According to r2SCAN0, orthorhombic Cd2Hg2S2SeTe (space group Amm2) (remark: doubtful: it includes the strain energy of another functional's geometry) has an energy of mixing from Cd4S2SeTe and Hg4S2SeTe in the Amm2 structure of 1.874 meV/atom.